Calculated properties

* (101) surface of α-cristobalite SiO₂ with 4.9 Q³ silanols/nm², band of the O-H stretch of weakly hydrogen-bonded OH bonded to Si (one mode per cell) at the reacting site after the step O-HfCl3* + Me2NNH2 → O-HfCl2(NHNMe2)* + HCl (earlier: HfCl4 binds at O-H and loses Cl as HCl), 1.6 nm² surface cell: r²SCAN+rVV10 (remark: such values missed their lab check in r2SCAN+rVV10; the product may have lower forms; rough for a hydrogen-bonded group) anharmonic frequency (Morse estimate) 3584 1/cm